Simulation summary

At the r2SCAN shifted to the HSE06 gap level, Ca3B2S6 (#15) shows a principal refractive index at 589 nm (43° from a) of 2.12, a principal refractive index at 589 nm (axis inclined 29° to c) of 2.33 and an index of refraction along b at a wavelength of 589 nm of 2.34.

According to r2SCAN+U shifted to the HSE06 gap, CuNiP2O7 (#5) has a principal refractive index at 589 nm (32° from a) of 1.71, a principal refractive index at 589 nm (axis inclined 48° to c) of 1.83 and an index of refraction along b at a wavelength of 589 nm of 1.85.

At the r2SCAN shifted to the HSE06 gap level, SrLa2TiN4 (#63) shows a refractive index at 589 nm for light polarized along a of 2.81, an index of refraction along b at a wavelength of 589 nm of 2.81 and a real part of the refractive index for E ∥ c at 589 nm of 2.86.

According to r2SCAN shifted to the HSE06 gap, Ac2ClF5 (#71) has a refractive index at 589 nm for light polarized along a of 1.64, an index of refraction along b at a wavelength of 589 nm of 1.60 and a real part of the refractive index for E ∥ c at 589 nm of 1.64.

According to r2SCAN+rVV10 shifted to the HSE06 gap, LuCmTe3 (#63) has a refractive index at 589 nm for light polarized along a of 3.67, an index of refraction along b at a wavelength of 589 nm of 3.61 and a real part of the refractive index for E ∥ c at 589 nm of 3.57.

At the r2SCAN shifted to the HSE06 gap level, SrCaGa4O8 (#44) shows a refractive index at 589 nm for light polarized along a of 1.76, an index of refraction along b at a wavelength of 589 nm of 1.80 and a real part of the refractive index for E ∥ c at 589 nm of 1.80.

At the r2SCAN+U shifted to the HSE06 gap level, Na2NiPtO4 (#10) shows a principal refractive index at 589 nm (axis inclined 30° to c) of 2.05, an index of refraction along b at a wavelength of 589 nm of 2.28 and a principal refractive index at 589 nm (11° from a) of 2.30.

At the r2SCAN+U shifted to the HSE06 gap level, Ca2LuWO6 (C2/m) shows a principal refractive index at 589 nm (24° from a) of 2.19, a principal refractive index at 589 nm (14° from b) of 2.22 and a principal refractive index at 589 nm (axis inclined 54° to c) of 2.25.